Simulation summary

BaCoInO4 in P21/m was studied in r²SCAN+U, where its cell volume per atom equals 14.7 Å³ per atom.
Bi2O3 in P3121 was studied in a fit to the RPA's screening (on r²SCAN's bands), where its screening wave vector equals 1.23 Å⁻¹.
Within r²SCANh, Rb$_3$Au$_3$Bi$_2$ in R$\bar{3}$m, no. 166 is found to have a theoretical bandgap of 1.63 eV.
FeNiB in Fmmm was studied in r2SCAN, where its incompressibility equals 254 GPa.
Within r2SCAN, Be$_5$C$_2$H$_2$ in P6$_3$mc, no. 186 is found to have a magnetic moment of 0.00 Bohr magnetons per atom.
Within r²SCAN+rVV10, Co3MnSe4 in Cm is found to have a mass per unit volume of 5.54 g cm⁻³, a decomposition energy ΔE$_d$ (compound minus competing phases) of 113 meV atom⁻¹ and an E$_{coh}$ of 4.00 eV/atom.
Within r2SCAN, GdZn$_3$O$_4$ in P3, no. 143 is found to have a mass per unit volume of 6.51 g cm⁻³, a decomposition energy ΔE$_d$ (compound minus competing phases) of 87 meV atom⁻¹, an E$_{coh}$ of 4.57 eV/atom and a DOS at the Fermi level of 0.04 per eV per atom.
Fe$_7$Ga$_4$Al$_4$ in P$\bar{4}$3m, no. 215 (double counting: fixed, bands: pbesol, kelvin: 600) was studied in PBEsol+DMFT at 600 K with a fixed double counting, paramagnetic, where its theoretical paramagnetic-phase band gap from dynamical mean-field theory equals 0.0 eV, its DMFT quasiparticle mass enhancement m*/m$_b$ equals 1.85, its electronic specific heat coefficient γ per formula unit from dynamical mean-field theory equals 89.6 mJ/(mol K²), its largest persistent on-site moment along one axis in the paramagnetic DMFT solution equals 0.99 μ_B and its largest equal-time local moment ⟨m_z²⟩^(1/2) from dynamical mean-field theory (DMFT) equals 1.89 μ_B.
the Mn$_3$Co$_2$ (01$\bar{1}$5) surface in R$\bar{3}$m, no. 166 was studied in r2SCAN, where its surface energy per unit area equals 2.34 J/m².
Ag$_2$AlIO$_6$ in R3, no. 146 was studied in HSE06, where its theoretical bandgap equals 2.02 eV.
Within r2SCAN, Sc$_2$Pt$_3$Si$_2$ in Pbam, no. 55 is found to have an ω$_p$,min over all directions of 1.15 eV, a maximum plasma frequency over all directions of 2.40 eV, a plasma frequency ω$_p$ along a of 1.15 eV, a plasma frequency ω$_p$ along b of 1.89 eV, a plasma frequency ω$_p$ along c of 2.40 eV and a Fermi velocity (RMS average) of 3.59 10⁵ m/s.
Within r²SCAN+U, CuFeHf2O6 in Pc is found to have a max. atomic moment of 3.84 μ_B, a magnetization of 0.00 T, a spin polarization ratio at the Fermi energy (absolute value) of 0.00 % and an energy gain of the FM state over the most stable alternative spin configuration of -107 meV per magnetic atom.
Mn$_{16}$Be$_8$AlSi$_{23}$ in P4mm, no. 99 was studied in r2SCAN, where its magnetic moment equals 0.00 Bohr magnetons per atom.
Ba$_3$FeTiN$_4$ in P4/nmm, no. 129 was studied in r2SCAN (remark: the magnetic order is undecided), where its max. atomic moment equals 1.96 μ_B, its magnetization equals 0.00 T, its spin polarization ratio at the Fermi energy (absolute value) equals 0.00 % and its energy gain of the FM state over the most stable alternative spin configuration equals -1 meV per magnetic atom.
Pt2IrO6 in Pbcn was studied in r2SCAN, where its cell volume per atom equals 10.7 Å³ per atom.
Ru2VO6 in P21/c was studied in r²SCAN+U, where its max. atomic moment equals 0.89 μ_B, its magnetization equals 0.00 T and its energy gain of the FM state over the most stable alternative spin configuration equals -54 meV per magnetic atom.